{"compound": "fluorine-passivated α-Al2O3(0001) with 10.2 fluorine atoms per nm²", "system": "reaction AlCl* + F* + HCl(g) → AlCl2* + HF(g) at a top Al atom (originally bonded to 3 F and 3 O), rebuilt surface structure, A_cell = 1.37 nm²", "method": "HSE06-D3(BJ)//r2SCAN+rVV10", "remark": "not checked against measurements; a state may be metastable; the starting site has a lower form; the surface has many rebuilt forms, and lower ones may exist", "energy change on ligand uptake [eV]": 0.27}
{"compound": "amorphous AlF3 model", "system": "reaction Al* + F* + C2H6(g) → Al(C2H5)* + HF(g) at a top Al atom (originally bonded to 5 F), cell area 1.39 nm²", "method": "HSE06-D3(BJ)//r2SCAN+rVV10", "remark": "not checked against measurements; one site of one small amorphous model", "energy change on ligand uptake [eV]": 1.85}
{"compound": "fluorinated monoclinic HfO2(-111), with 18.3 F per nm²", "system": "reaction Hf* + pyridine(g) → Hf(py)* (py = pyridine) at a top Hf atom (originally bonded to already come out onto the surface, 6.3 Å from its site, and has 6 F), in a rebuilt form of the surface, 1.31 nm² cell", "method": "ωB97M-V//r2SCAN+rVV10", "remark": "not checked against measurements; the surface has many rebuilt forms, and lower ones may exist; the surface is metastable, as it has a lower form", "energy change on ligand uptake [eV]": -1.80}
{"compound": "β-ZrF4 (100) facet", "system": "reaction Zr(C2H5)* + F* + C2H6(g) → Zr(C2H5)2* + HF(g) at a top Zr atom (originally bonded to 6 F), cell area 1.54 nm²", "method": "rev-vdW-DF2//r2SCAN+rVV10", "remark": "not checked against measurements", "energy change on ligand uptake [eV]": 2.76}